Computed values

PBEsol predicts that TaMoCo2 in Pmmm has a volume of 13 Å³ per atom.
MS2 predicts that Li₂NaKTe₂ in Pmma (remark: doubtful: it includes the strain energy of another functional's geometry) has a heat of formation of -1.1 eV per atom.
PBEsol gives the NiPtGeSi(010) surface in P2₁/m (thickness t = 3.5 Å) (remark: doubtful) a D(E) averaged from about 0.2 eV below to about 0.2 eV above EF of 0.361 states/eV per atom.
PBEsol gives the Pt₂Mo(010) surface in Immm (thickness t = 3.9 Å) a workfunction of 5.6 eV.